* magnesium oxide (MgO), phosphorus replacing oxygen, total magnetic moment 1 μB for q = 0 and 0 μB for q = -1: r2SCAN mass-weighted atomic displacement between the relaxed 0 and -1 charge states 1.28 amu^½ Å, maximum atomic displacement between charge states 0 and -1 0.08 Å
* hydroxylated wz-ZnO(0001) with 5.6 bridging OH per nm², reaction O-H* + Sn(NMe2)4 → O-Sn(NMe2)3* + HNMe2 (first ligand exchange), cell cross-section 1.08 nm² parallel to the surface: r2SCAN+rVV10 (remark: the polar slab has an unscreened field) Bader net atomic charge on the reacting H atom, transition state 0.55 e, Bader net atomic charge on the reacting Sn atom, transition state 2.35 e, Bader net atomic charge on the reacting N atom, transition state -1.20 e
* missing O atom with 2 H atoms added, near the boundary of amorphous HfO2 on amorphous In2O3, in the amorphous HfO2, 5.4 Å away from interface 1: HSE06 (remark: one site in one model; not checked against measurements) E_bind(2 H) referenced to free atoms, positive for binding, q = +1 for both initial and final states 4.11 eV, E_bind(2 H) referenced to free atoms, positive for binding, q = 0 for both initial and final states 5.69 eV
* amorphous oxide of In and Ga in the atomic ratio 1:5, O atom (bonded to 1 In and 2 Ga; to 2 In and 2 Ga without the defect; 2.67 Å from the defect) at interstitial H (charge -1; as a hydroxyl; nearest metals Ga at 2.3 Å, Ga at 2.4 Å, In at 2.6 Å, Ga at 2.8 Å and Ga at 3.0 Å): HSE06 on r2SCAN geometries (remark: such values missed their lab check; a learned potential made the glass; metals trap two of the electrons, and in HSE06 such forms are almost never as stable as charge +1) ¹⁷O quadrupolar coupling constant C_Q 4.94 MHz
* 2-atom Co cluster on chlorinated monoclinic HfO2(-111), with 2.3 terminal Cl and 6.9 bridging Cl per nm², lowest-energy configuration found, surface reaction allowed: r2SCAN+rVV10 (remark: it reacts with the surface, and a lower structure may well be missing) shortest Co-Co bond length in the cluster 2.38 Å, nearest-neighbor distance to a surface O atom 2.00 Å, overall charge state of the cluster from Bader charge analysis 0.63 e, Σm_Hirshfeld over the cluster atoms (spin only) 2.5 Bohr magnetons, E_adh (vs. isolated cluster at its as-adsorbed geometry, positive if bound) 4.04 eV
* aluminum (Al) in Fm-3m, #225, {100}-microfaceted close-packed step (A step) on the (111) surface, no reconstruction, monolayer-high, from the (557) vicinal surface with 13.9 Å wide terraces: RPBE on rescaled PBEsol geometries (remark: such dipoles came out smaller than the few measured ones) step dipole per period along the edge (positive values lower the work function) -0.074 D
* bare Pt(111), reaction AcOH → C2H3O2* + H* (by C-H scission; AcOH = acetic acid), 1.07 nm² cell, gas at 10 Pa: transition-state theory on r2SCAN+rVV10 (remark: this method missed its lab check on sticking probabilities; its electronic state is in doubt; with estimated vibrations) log10(A / s⁻¹) for the reaction from the adsorbed state at 250 °C 12.4, log10[k(250 °C)/s⁻¹] for the adsorbed precursor state reacting 3.7
* InGaZnO4 (amorphous, quench rate = 3 K/ps), O atom (neighbours Ga at 1.88 Å (which has 4 O), Ga at 1.89 Å (3 O), Ga at 1.92 Å (4 O); 3.01 Å from the defect) at an O vacancy (charge 0; the missing O was bonded to 1 In and 2 Ga; nearest metals Ga at 1.7 Å, In at 1.9 Å, Ga at 2.4 Å, In at 3.3 Å and Ga at 3.4 Å): LAK with a full core hole on r2SCAN geometries (remark: such values missed their lab check; a learned potential made the glass) O K-edge absorption onset shift relative to the same atom without the defect -0.27 eV, O K-edge NEXAFS centroid shift referenced to the same atom without the defect 0.37 eV
* molybdenum disilicide (MoSi2) in I4/mmm, #139, C11b crystal, stretched in the [100] direction, cell otherwise free to relax: r2SCAN (remark: past the first instability in r2SCAN) shortest Si–Si bond length at peak stress among bonds present in the unstrained crystal 2.5 Å, d_max(Si–Si) at peak stress over the neighbour pairs of the undeformed lattice 2.77 Å, shortest Mo–Si bond length at peak stress among bonds present in the unstrained crystal 2.59 Å, d_max(Mo–Si) at peak stress over pairs that are neighbors at zero strain 2.72 Å
* wurtzite GaN in P63mc, interstitial N next to interstitial N, charge +1, spin 1/2, about C1 symmetry, nucleus: Ga with 4 N at 1.91 to 1.95 Å, 2.73 Å from the atom with the most spin: HSE06 (remark: the isotropic part lacks core polarization) Fermi contact term for ⁶⁹Ga 72.6 MHz, dipolar hyperfine coupling T(⁶⁹Ga) (A∥ = A_iso + 2T) 6.62 MHz
* hydroxylated α-Al2O3(0001), with 15.3 bridging OH per nm², reaction O-H* + ZrCl4 → O-ZrCl3* + HCl (first ligand exchange), 1.37 nm² cell: transition-state theory on r2SCAN+rVV10 (remark: this method missed its lab check on barriers) log₁₀ of the first-order rate constant for reaction from the adsorbed state, in s⁻¹, at 100 °C -0.8, log₁₀ of the first-order rate constant for reaction from the adsorbed state, in s⁻¹, at 200 °C 2.1, log₁₀ of the first-order rate constant for reaction from the adsorbed state, in s⁻¹, at 300 °C 4.1, log₁₀ of the first-order rate constant for reaction from the adsorbed state, in s⁻¹, at 400 °C 5.4
* lone Au atom adsorbed on Cl-covered Si(100)-2×1 (two Cl per dimer, one on each Si atom): HSE06+D3(BJ)//r2SCAN+rVV10 (remark: the same calculation in r2SCAN+rVV10 missed its lab check on metal adatoms; it lies within the top layers, so is no ordinary adatom) E_ad, free-atom reference (negative for exothermic adsorption) -1.742 eV
* gas-phase DEA channel TeH(NCO) + e⁻ → TeH + NCO⁻: PBE0-D3(BJ)//ωB97X-D3(BJ) (remark: not checked against measurements) thermochemical threshold at 0 K -0.99 eV
* polar orthorhombic (Pca21) ZrO2 with Ge on 6.25% of the cation sites, film constrained in plane to the (001) net of the polar phase, biaxially strained by 0%, own lowest-energy orientation, alloy modeled by one Zr30Ge2O64 SQS: HSE06 on r2SCAN+rVV10 geometries (remark: not checked against measurements) theoretical bandgap (counting any defect levels) 5.44 eV
* the gas-phase dissociative ionization e⁻ + RuClBr → RuBr⁺ + Cl + 2 e⁻: PBE0-D3(BJ)//ωB97X-D3(BJ) (remark: not checked against measurements) thermochemical threshold at 0 K 11.97 eV
* amorphous indium gallium zinc oxide with an atomic ratio of In:Ga:Zn = 1:3:2, O atom (bonded to 1 In and 2 Ga; 3.77 Å from the defect) at an O vacancy (charge 0; the missing O was bonded to 3 Ga; nearest metals Ga at 1.4 Å, Ga at 1.7 Å, Ga at 2.1 Å, Ga at 3.5 Å and Ga at 3.5 Å): LAK on r2SCAN geometries (remark: such values missed their lab check; a learned potential made the glass) ¹⁷O quadrupolar coupling constant C_Q 2.70 MHz
* zincblende silicon carbide, molybdenum replacing silicon, 1E20 defects/cc, defect charge +2, free-carrier scattering off: r2SCAN + T-matrix and Boltzmann transport (remark: this method missed its lab check on dopants that give free carriers; the defect's scattering is probably a little low; may not be converged in the phonon mesh) phonon thermal conductivity degradation (T = 300 K) 60 %, increase in thermal resistivity at 300 K 2.9 m K/kW
* tantalum dihydride (TaH2) in Fm-3m, #225: RPBE a-axis lattice constant 4.558 Å
* c-boron arsenide, hydrogen replacing arsenic, neutral charge state, relaxed off-site H, defect density 1e20 cm^-3: PBEsol (partly with r2SCAN force constants) + T-matrix and Boltzmann transport (remark: the same calculation in r2SCAN missed its lab check; from a small supercell, whose images affect the defect strongly) k_L (T = 300 K, boundary scattering length 20 nm) 15.4 W m⁻¹ K⁻¹, k_L (T = 300 K, boundary scattering length 100 nm) 32.3 W m⁻¹ K⁻¹, k_L (T = 300 K, boundary scattering length 1000 nm) 52.0 W m⁻¹ K⁻¹
* reaction Ru(PhEt)* → Ru* + PhEt* on Ru(10-15), PhEt: ethylbenzene: optB88-vdW//rev-vdW-DF2 (remark: the same calculation in rev-vdW-DF2 missed its lab check; the barrier may be too low, as DFT didn't follow the whole path) barrier height from the adsorbed reactant to the transition state 0.91 eV
* PF3* on Mo(110): detailed balance with unit sticking on rev-vdW-DF2 (remark: this method missed its lab check on binding energies) lg(k_des/s⁻¹) at T = 200 °C 0.8, lg(k_des/s⁻¹) at T = 300 °C 3.5, lg(k_des/s⁻¹) at T = 400 °C 5.3
* Zr4Al3 in P6/mmm, #191, zirconium-site vacancy, Wyckoff multiplicity 2, site symmetry 6mm: r2SCAN + dilute-defect thermodynamics (remark: this method missed its lab check on diffusion in compounds; uses lower magnetic states in which it wasn't relaxed) effective defect formation energy E_f,eff from the local Arrhenius slope of concentration at 300 °C, stoichiometric compound 2.32 eV, E_f^eff (300 °C, 0.2 at.% excess Al) 1.63 eV, E_f^eff (300 °C, 0.2 at.% excess Zr) 3.00 eV
* gaseous Ni(NH3), name: amminenickel: ωB97M-V//ωB97X-D3(BJ) (remark: a ground state's spin is unsure; spin-contaminated; not a one-electron transition, so may not be a spectrum's first strong band) change in cation energy upon geometry optimization from the neutral structure -0.02 eV, anion total energy change from the neutral's equilibrium geometry to its own (a weakly bound complex of fragments) -0.28 eV
* the reaction CCCCC* → CCC* + C2* on Rh(111): rev-vdW-DF2 length of the breaking C-C bond at the TS 2.01 Å, TS imaginary mode frequency with a frozen slab (absolute value) 287 cm⁻¹, Bader charge on the adsorbate in the transition state (net) -1.24 e, ZPE difference between transition state and initial state -0.04 eV
* gas-phase oxidative addition of HCl to IrCl(CO)2 to form IrHCl2(CO)2: ωB97M-V//ωB97X-D3(BJ) (remark: this method missed its lab check on transition metals' reaction enthalpies) enthalpy change of the reaction at 298 K -99.3 kJ mol⁻¹, molar Gibbs energy change on reaction at 100 °C and a pressure of 1 bar -42.3 kJ mol⁻¹, molar Gibbs energy change on reaction at 200 °C and a pressure of 1 bar -26.9 kJ mol⁻¹, molar Gibbs energy change on reaction at 300 °C and a pressure of 1 bar -11.7 kJ mol⁻¹, molar Gibbs energy change on reaction at 400 °C and a pressure of 1 bar 3.4 kJ mol⁻¹
* amorphous Ga2O3, O atom (neighbours Ga at 1.80 Å (which has 4 O), Ga at 1.87 Å (3 O), Ga at 2.23 Å (5 O); 2.91 Å from the defect) at an O vacancy (charge +1; the missing O was bonded to 3 Ga; nearest metals Ga at 1.9 Å, Ga at 2.2 Å, Ga at 2.3 Å, Ga at 3.3 Å and Ga at 3.4 Å): HSE06 on r2SCAN geometries (remark: not checked against measurements; a learned potential made the glass; this form is never the stable one in HSE06) contact hyperfine parameter for O-17 -50.0 MHz, smallest-magnitude principal value of the ¹⁷O hyperfine tensor -32.4 MHz, ¹⁷O hyperfine tensor eigenvalue of second-largest magnitude -33.3 MHz, largest-magnitude principal component of the oxygen-17 hyperfine interaction -84.5 MHz
* LaPd2Ga in Pnma, #62, r2SCAN-relaxed structure, c < b < a: r2SCAN + Boltzmann transport with a constant mean free path (remark: this method missed its lab check; the bands' parts of the mean Hall coefficient nearly cancel, so unequal scattering could change even its sign) n_H(295 K) from the magnitude of the mean Hall coefficient 4.01 ×10²² cm⁻³, Hall mobility per nm of mean free path at 295 K 0.642 cm2/V·s
* gaseous (tert-butylimido)tris(diethylamido)tantalum (Ta(NtBu)(NEt2)3), C atom (bonded to N and 3 C), free gas-phase molecule: HSE06 ΔSCF on r2SCAN+rVV10 geometries (remark: its lab check passed, but lacked some of these elements) E_B(C 1s) (E_vac = 0, calibrated to one experimental line) 290.89 eV, carbon 1s core-electron binding energy shift (ΔCEBE) from C bonded to 4 H in gaseous CH4 0.05 eV
* a shorted capacitor of wurtzite Al0.67Sc0.33N (0001) between Pt(111) electrodes, 8 cation planes thick, ordered alloy with zigzag chains of the rarer cation, fcc Pt strained to fit the film, abrupt single-domain model, with 1/3 N removed and 1/3 O added for each outermost cation at its top interface, polarized away from the top interface, at the interface that the polarization points toward: r2SCAN+rVV10 (remark: not checked against measurements) height of the first electrode layer above the film's outermost cations 2.42 Å, electrode rumpling (first atomic layer) 0.09 Å, total Bader charge in the interface-side half of the electrode slab -5.25 e/nm², average Bader charge of the film's outermost N atoms -2.18 e, max. height of film N above the film's terminating cation layer -0.47 Å
* W in Pm-3n, Ru migration by the interstitial mechanism: r2SCAN net atomic charge of Ru from Bader analysis, lowest-energy state -1.07 e, magnetic moment of Ru in the lowest-energy state 0.0 Bohr magnetons, ground-state relaxation volume 21.4 Å^3, nearest ruthenium-tungsten separation in the lowest-energy state 2.32 Å
* the aqueous cleavage of the Si-N bond of Si(OH)3-NHBH2 (a cluster model of SiBN) by HF, 3 further explicit waters, etchant at 1 mol/L, associative path: r2SCAN-D4/SMD//B3LYP-D4 (remark: this method missed its lab check; ωB97M-V's Si-N barriers are far below those from measured etch rates) effective activation Gibbs energy at 25 °C (maximum rise above the lowest preceding minimum, reactants included) 60.4 kJ mol⁻¹, log10 of the Eyring rate constant per bond (s⁻¹) at 25 °C and 1 M etchant 2.2
* cubic aluminum phosphide, oxygen interstitial defect, 1E20 defects/cc, defect charge -2, free-carrier scattering off: PBEsol (partly with r2SCAN force constants) + T-matrix and Boltzmann transport (remark: the same calculation in r2SCAN missed its lab check on dopants that give free carriers; the defect's scattering is probably a little low) phonon thermal conductivity degradation (T = 300 K) 48 %, increase in thermal resistivity at 300 K 11 m K/kW